- gas-phase reaction Co(dmae)2 → Co(dmae) + dmae, dmae: 2-dimethylaminoethoxo: ωB97M(2)//PBE0-D3(BJ) (remark: not checked against measurements; far from the other functionals) bond dissociation enthalpy at 298 K 513.0 kJ/mol
- amorphous Ta2O5 with 4.7 OH/nm², bis(acetylacetonato)dioxomolybdenum adsorbed, 1.27 nm² of surface per supercell: transition-state theory on r2SCAN+rVV10 (remark: not checked against measurements; one patch of a glass that a learned potential made; the slab has a lower form) Arrhenius activation energy of molecular desorption (250 °C) 1.85 eV, log10 of the prefactor of molecular desorption in s⁻¹ (250 °C) 21.6, log10 of the rate constant of molecular desorption in s⁻¹ (150 °C) -0.4, log10 of the rate constant of molecular desorption in s⁻¹ (250 °C) 3.8, log10 of the rate constant of molecular desorption in s⁻¹ (350 °C) 6.7, log10 of the rate constant of molecular desorption in s⁻¹ (450 °C) 8.7
- amorphous HfO2 with 6.7 OH/nm², reaction [C2H5S]* + HfCp(NMe2)3 → NMe2* + [C2H5S]Hf(C5H5)(NMe2)2 (HfCp(NMe2)3 = (cyclopentadienyl)tris(dimethylamido)hafnium) at a full inhibitor layer of ethanethiol (bound by EtSH + OH* → C2H5S* + H2O; 3.3 per nm²), less one molecule per cell,, 10 Pa gas pressure, 1.19 nm² cell: transition-state theory on optB88-vdW//r2SCAN+rVV10 (remark: not checked against measurements; one patch of a glass that a learned potential made; the separated products may be too high; with estimated vibrations) Arrhenius activation energy of desorption of the gaseous product (250 °C) 1.38 eV, log10 of the rate constant of desorption of the gaseous product in s⁻¹ (250 °C) 10.0
- Si0.5Ge0.5(100)-(2×1) with one H per dimer atom, etch step (*Ge)2(*SiH)GeH + Cl2(g) → (*Ge)2GeHCl + *SiHCl (Cl2 breaking the Ge-Si dimer bond), periodic surface cell, 1.22 nm² in area: RPBE//r2SCAN+rVV10 (remark: not checked against measurements; one random arrangement of the alloy) adsorption energy before reaction (negative if bound) 0.10 eV, reaction energy (from the separated reactants to the product) -2.41 eV
- amorphous InGaZnO4 cooled from the melt at 3 K/ps, H atom (neighbours In at 1.82 Å (which has 4 O); nearest O at 2.57 and 2.75 Å) at interstitial H (charge -1; as H on metal; nearest metals In at 1.8 Å, Ga at 2.7 Å, Zn at 2.9 Å, Ga at 2.9 Å and In at 2.9 Å): HSE06 on r2SCAN geometries (remark: such values missed their lab check, which had only other elements; a learned potential made the glass; usually not the lowest form at this charge; includes a lasting rearrangement of the glass) quadrupole coupling C_Q of ²H 0.045 MHz, field-gradient asymmetry η 0.15
- removal of one hydrogen atom from an isolated HOCl molecule to leave ClO: ωB97M-V//ωB97X-D3(BJ) (remark: not checked against measurements) bond dissociation energy at 0 K 3.98 eV
- bare Ir(111) slab, C atom (in C3H9Si; bonded to 3 H and Si; one of 3 alike) of the adsorbed product of the step SiHMe3 → SiMe3* + H*, surface concentration Γ = 0.98 nm⁻²: r2SCAN ΔSCF on r2SCAN+rVV10 geometries (remark: not checked against measurements; the product may have lower forms) core-level C 1s binding-energy shift (relative to C bonded to 3 H and Si in gaseous SiHMe3, after adding the adsorbate-free surface's work function) -1.50 eV, initial-state part of the C 1s shift (relative to C bonded to 3 H and Si in gaseous SiHMe3, after adding the adsorbate-free surface's work function) 0.63 eV, final-state (screening) part of the C 1s shift (relative to C bonded to 3 H and Si in gaseous SiHMe3, after adding the adsorbate-free surface's work function) -2.13 eV
- diamond cubic Si (Fd-3m, No. 227), interstitial Ir atom (Ir_i), N↑ − N↓ equivalent to 0 μB at q = +1 and 1 μB at q = 0: DFT-r2SCAN (remark: the spin is unsure; such barriers missed their lab check, and real ones can be far lower) Marcus capture barrier (electron capture at charge +1) 1.32 eV, classical capture barrier from the configuration-coordinate curves (hole capture at charge 0) 0.00 eV, Marcus capture barrier (hole capture at charge 0) 0.00 eV